Computed values

reaction W((CH3)3CN)2(N(CH3)2)2(g) + 5/2 SiH3Cl(g) → WSi2(s) + 2 CH3C(CH2)CH3(g) + 2 CH3NCH2(g) + 1/2 SiCl2(g) + 2 H2(g) + 3/2 HCl(g) + 2 NH3(g)
functional: ωB97M(2) with measured sublimation enthalpies and rev-vdW-DF2's formation energy of the solid
remark: the same calculation in ωB97M-V missed its lab check
change in enthalpy on reaction, ΔH, at 298 K: 3.29 eV

hydroxylated α-Al2O3(0001), with 15.3 bridging OH per nm², band of the O-H stretch of weakly hydrogen-bonded OH bonded to two Al (3 modes per cell) at the reacting site after the step O-H* + HfI4 → O-HfI3* + HI, 1.4 nm² cell
functional: r²SCAN+rVV10
remark: the product may have lower forms
mean bond distance of the stretching bonds: 0.962 Å
k_∥ (Cartesian, interatomic, along the bond): 48.4 eV/Å²
H···I hydrogen-bond length: 2.81 Å

amorphous 1:4:1 indium-gallium-zinc oxide, O atom (of a hydroxyl; neighbours Ga at 1.95 Å (which has 4 O), Zn at 2.23 Å (5 O), In at 2.42 Å (5 O); H at 0.984 Å; 0.98 Å from the defect) at an O vacancy holding two H (charge +2; as one H on metal and a hydroxyl; the missing O was bonded to 1 In, 1 Ga and 1 Zn; nearest metals Ga at 2.0 Å, In at 2.2 Å, Zn at 2.2 Å, Ga at 3.2 Å and Ga at 3.8 Å)
functional: r²SCAN ΔSCF
remark: a learned potential made the glass; without the cell's charged background, about 0.2 eV higher per unit of positive charge
ΔE_B(O 1s) with respect to the pristine-film O average: 1.45 eV

α-cristobalite SiO2(101) with 4.9 × 10¹⁴ Si-CH3 cm⁻², etch step (*O)3Si(CH3) + HF(g) → (*O)2SiF(CH3) + *OH (HF breaking the Si-O back bond), 1.63 nm² surface cell
functional: HSE06-D3(BJ)//r²SCAN+rVV10 with a ωB97M-V cluster correction
remark: not checked against measurements
ΔE_ads prior to reaction (< 0 when bound): -0.39 eV
product energy minus the sum of the isolated reactant energies: 0.59 eV

BH3(a) → BH2(a) + H(a) on the Mo(321) surface with a preadsorbed boron density of 16.2 atoms/nm², surface cell area 1.11 nm²
functional: harmonic transition-state theory on RPBE//rev-vdW-DF2
remark: the barrier may be too high, as the path starts above the reactants' lowest state; the surface itself rearranges; the layer rearranges into a higher form than its reference, and a lower one may exist; the search may have missed a lower arrangement of the layer
log10 of the rate constant of the forward reaction in s⁻¹ at 200 °C: 6.7
log10 of the rate constant of the forward reaction in s⁻¹ at 300 °C: 7.8
log10 of the rate constant of the forward reaction in s⁻¹ at 400 °C: 8.6
log10 k_b (s⁻¹ per site, unit coverages) at 300 °C: 7.0
log10 of the reaction probability per gas-surface collision at 300 °C: 0.0

m-HfO2, complex of Si at the Hf position and W at the Hf position (Si_Hf–W_Hf), charge +1, spin 1/2, about C1 symmetry, nucleus: Hf with 7 O at 2.06 to 2.28 Å, 3.43 Å from the atom with the most spin
functional: PBEsol on HSE06 geometries
remark: hardly checked against measurements for such a metal; the isotropic part lacks core polarization
¹⁷⁷Hf Fermi contact hyperfine interaction: 30.4 MHz
axial part (A∥ − A_iso)/2 of the ¹⁷⁷Hf hyperfine tensor: 0.68 MHz

ordered GeSe0.25S0.75 (P-1), Ga at the Ge position (Ga_Ge), ordered alloy phase, Wyckoff 2i, CN = 3 (S), d_avg = 2.44 Å, growth giving the lowest defect E_f, element-referenced chemical potentials Ga: -1.14 eV, Ge: 0 eV
functional: r²SCAN+rVV10 with HSE06 band edges
remark: not checked against measurements
defect formation energy at the valence band maximum (q = +1): 0.88 eV
defect formation energy at the valence band maximum (q = 0): 1.15 eV
defect formation energy at the valence band maximum (q = -1): 1.69 eV
E_form (E_F at midgap): 0.88 eV

protonolysis reaction InF3 + HN(CH3)2 → In(N(CH3)2)F2 + HF in the gas phase
functional: PW6B95-D3(BJ)//ωB97X-D3(BJ)
enthalpy of reaction at 298 K: 28.5 kJ/mol

amorphous Si4O5N2, reaction Si-N + HCl → Si-Cl + H-N of one molecule with one Si-N bond, at one 1.71 Å bond picked as typical, with the attacked Si bonded to 1 O and 3 N, and the leaving N to 3 Si at angles of 113° and 119° to the bond
functional: r²SCAN+rVV10
remark: barely checked against measurements; a learned potential made the glass; probably about 0.2 eV too low, to judge by coupled cluster on molecules; the highest of 2 saddles; the attacked bond doesn't fully break
saddle-point energy (isolated molecule + pristine glass taken as zero): 1.35 eV
barrier height from the molecule's lowest-energy configuration adjacent to the bond: 1.28 eV

bare Rh(111), ordered monolayer of the alcohol C4H10O (R-OH → RO* + ½ H2, R = butyl), 4.02 molecules per nm², 1 per cell
functional: rev-vdW-DF2
remark: this kind of calculation missed its lab check; such tilts were far too large
chain tilt angle from the surface normal: 45 degrees

near-interface N_O in an a-Al2O3/a-InGa3Zn2O8 stack, 6.3 Å into the amorphous InGa3Zn2O8 from interface 1, at a site bonded to 1 Ga + 2 In + 1 Zn, Fermi level at the VBM of amorphous InGa3Zn2O8, against N2 molecules and O2 molecules
functional: HISS
remark: one site in one model; includes a wider rearrangement of the stack; not converged with the cell's size; an unsure charge correction; not checked against measurements
ΔE_f, charge state +5: -9.85 eV
ΔE_f, charge state +3: -4.41 eV

amorphous In-Ga-Zn oxide (In:Ga:Zn = 1:3:6), Ga atom (bonded to 4 O at 1.83 to 1.89 Å) (the 3rd highest in coupling of 3 such), defect-free, quenched sample 5
functional: r²SCAN
remark: such values missed their lab check; a learned potential made the glass; the sign means little, as η is near 1
⁷¹Ga quadrupole coupling C_Q (eQV_zz/h): -15.9 MHz
asymmetry η_Q of the quadrupole coupling tensor: 0.91

ZnO(10-10) (wurtzite), fluorinated, 11.9 F per square nanometre, surface O atom (bonded to 2 Zn, and to Mo of the adsorbate; 1.8 Å below the adsorbate-free surface's top heavy atom) beside intact adsorbed MoO2Cl2, 0.75 nm⁻² coverage
functional: r²SCAN ΔSCF on r²SCAN+rVV10 geometries
remark: its lab check passed, but had no case like this; the surface is metastable, as it has a lower form; partly dissociated, with a bond stretched by over 18%; at best metastable, as a reacted form is lower; a bond of the surface opens
O 1s BE (vs. E_vac of the adsorbate-free surface, one-point calibration to experiment): 537.43 eV
O 1s chemical shift referenced to the substrate's own O 1s line: 0.26 eV
initial-state contribution to the substrate-referenced oxygen 1s binding-energy shift: 0.19 eV
relaxation contribution to the O 1s chemical shift with respect to the substrate peak: 0.07 eV

monoclinic ZrO2 (P21/c), Ge on Zr's site next to Ta on Zr's site, charge -1, atom: Ta with 7 O at 1.96 to 2.27 Å, part of the defect
functional: HSE06 ΔSCF on r²SCAN geometries
remark: such values missed their lab check, which had only other elements; the frozen core may make Ta's shifts 10 to 20% too large
ΔE_B(Ta 4f) relative to Ta_Zr (q = +1): -0.74 eV

cubic Y2O3 (Ia-3), Cl on O's site, net spin 1 μB at charge 0 and 2 μB at charge -1
functional: r²SCAN
remark: this method missed its lab check
(0/−) level relative to the valence band maximum: 4.37 eV
(0/−) level's depth below the conduction band minimum: 0.30 eV

4H-SiC (P63mc), B on C's site next to Si on C's site, 4H polytype, charge 0, spin 1/2, on the quasi-cubic site of C and the quasi-cubic site of C, about C1 symmetry, nucleus: Si with 4 Si at 2.16 to 2.20 Å, part of the defect, 2.95 Å from the atom with the most spin
functional: PBEsol on HSE06 geometries
remark: the isotropic part lacks core polarization
²⁹Si isotropic hf coupling (A_xx + A_yy + A_zz)/3: -37.9 MHz
axial spin-dipolar term b of the ²⁹Si A-tensor (A∥ = a_iso + 2b): -27.0 MHz

amorphous Ga-Zn-O with Ga:Zn = 5:1, O atom (bonded to 4 Ga; 3.10 Å from the defect) at interstitial H (charge -1; as H on metal; nearest metals Ga at 1.6 Å, Ga at 1.7 Å, Ga at 2.8 Å, Ga at 3.0 Å and Ga at 3.1 Å)
functional: r²SCAN
remark: not checked against measurements; a learned potential made the glass; usually not the lowest form at this charge; without the cell's charged background, about 0.2 eV higher per unit of positive charge; with the core hole its sign may differ
initial-state O 1s core-level shift (CLS) from the mean O binding energy in the defect-free film: -0.36 eV
initial-state contribution to the O 1s binding energy shift, referenced to the same atom with no defect present: -0.12 eV

zircon-type HfSiO4, N at the O position (N_O), net magnetization 1 μB (q = +2), 0 μB (q = +1), metastable geometry for q = +1
functional: r²SCAN
remark: one charge is never the lowest (negative U); the same atoms are lower as another defect; such values missed their lab check
effective vibrational energy ħΩ of the charge +2 state along the +2/+1 configuration coordinate: 39 meV
lattice relaxation energy in charge state +1, starting from the relaxed structure of charge state +2: 1.24 eV
Huang–Rhys factor on the q = +1 potential energy surface, starting from the q = +2 structure: 26
effective vibrational energy ħΩ of the charge +1 state along the +2/+1 configuration coordinate: 40 meV
free-to-bound emission linewidth at 0 K (electron capture in charge state +2): 0.61 eV

bare (111) surface of cubic bixbyite In2O3, Mo atom (bonded to 2 O and 2 Cl, and to O of the surface) of intact adsorbed MoO2Cl2, 0.56 nm⁻² coverage
functional: r²SCAN ΔSCF on r²SCAN+rVV10 geometries
remark: not checked against measurements; at best metastable, as a reacted form is lower; less sure for a transition metal in a compound
ΔE_initial(Mo 3d5/2) relative to Mo bonded to 2 O and 2 Cl in MoO2Cl2(g): 0.08 eV

InMe3 adsorbed on Ge(111), with one H on each top Ge atom, coverage 0.80 per nm², reacted: split into InC2H6 (on Ge) and CH4 (with H from the surface, unbound), 1 In-C bond opened
functional: ωB97M-V//r²SCAN+rVV10
remark: not checked against measurements; other products may be lower
reactive chemisorption energy, gas-phase reference (negative = exothermic): -1.59 eV

glassy CaMgSi2O6, reaction Ca-O + H2 → Ca-H + H-O of one molecule with one Ca-O bond, bond length 2.33 Å (representative site), attacked Ca bonded to 8 O, leaving O bonded to 1 Si, 1 Mg and 2 Ca, angles to the bond 84°, 91° and 140°
functional: r²SCAN+rVV10
remark: not checked against measurements; a learned potential made the glass; the search is unsure in glasses with a metal
E(pre-reaction complex) − E(empty glass) − E(free molecule): 0.54 eV

surface step dmap* + CH3CH2OH* → Hdmap* + CH3CH2O* over the (111) facet of Cu, Hdmap: 1-dimethylamino-2-propanol, dmap: 1-dimethylamino-2-propoxide
functional: r²SCAN+rVV10//rev-vdW-DF2
remark: the same calculation in rev-vdW-DF2 missed its lab check
activation barrier with respect to the separately adsorbed reactants: 0.32 eV

HfZrO4 (Pc), Al on Zr's site, net spin 1 μB at charge 0 and 0 μB at charge -1
functional: DD-r²SCAN
remark: the same atoms are lower as another defect; such values missed their lab check
lattice relaxation energy in charge state 0, starting from the relaxed structure of charge state -1: 1.37 eV
Huang–Rhys factor on the q = 0 potential energy surface, starting from the q = -1 structure: 40
effective vibrational energy ħΩ of the charge 0 state along the 0/-1 configuration coordinate: 30 meV
lattice relaxation energy in charge state -1, starting from the relaxed structure of charge state 0: 1.55 eV
Huang–Rhys factor on the q = -1 potential energy surface, starting from the q = 0 structure: 41
effective vibrational energy ħΩ of the charge -1 state along the 0/-1 configuration coordinate: 34 meV

atomic H adsorbed on Al-terminated RuAl(100) precovered with 2.5 Me-amd per nm², 1.61 nm² cell, Me-amd: N,N'-dimethylacetamidinate
functional: optB88-vdW//rev-vdW-DF2
remark: the same calculation in rev-vdW-DF2 missed its lab check on clean surfaces
formation energy referenced to gas-phase H2: -0.45 eV